Simulation summary

r2SCAN gives tetragonal Hf2NiIr3Si4 (space group #115) a ρλ along the worst axis of 20.1 ×10⁻¹⁶ Ω m².

r2SCAN gives orthorhombic Y2CoCuGe4 (space group #38) a ρλ along the worst axis of 32.0 ×10⁻¹⁶ Ω m².